ZrReS2Te2 [P3m1] by r2SCAN+rVV10 (remark: without LO-TO splitting) -> ω_max(Γ) 357 cm^-1
CsLi2AsBr6 [R-3] by r2SCAN meta-GGA (remark: without LO-TO splitting) -> ω_max(Γ) 284 cm^-1